Simulation summary

Calculations on ZnCdSeTe (P3m1, trigonal) (-1.5% biaxial strain in the (10-10) plane) with Stillinger-Weber (force field) yield a mean atomic volume of 27.6 Å^3/atom. With HSE06, we obtain for elpasolite Cs2LiLaCl6 (Fm-3m) (+0.75% shear strain between [001] and [110]) a calculated energy band gap of 6.34 eV. Calculations on Sn3HfS7Se (Pm, monoclinic) (-1% uniaxial strain along [100]) with optB88-vdW yield a mean atomic volume of 23.7 Å^3/atom. With PET-MAD-S 1.6 (machine-learned potential), we obtain for Pb2HfNbO6 (P4/mmm) (+1.5% biaxial strain in the (001) plane, other dimensions held) a strain energy of 7.880 meV atom⁻¹ and an average in-plane normal stress (+ tensile, − compressive) of 5.900 GPa.